Computed values

When N_B in h-BN (at the measured lattice, charge -1, spin 1/2, about Cs symmetry, nucleus: B with 3 N at 1.45 to 1.48 Å, 2.5 Å from the atom with the most spin, mean of 2 alike) is calculated with PBEsol on HSE06 geometries (remark: a lower, rearranged state exists), the isotropic hyperfine parameter a for ¹¹B is 10.6 MHz, the A_dip(¹¹B) (A∥ = A_iso + 2A_dip) is 2.69 MHz, the e²qQ/h for ¹¹B is 3.01 MHz and the atomic spin population (Voronoi partitioning) is 0.042 electrons.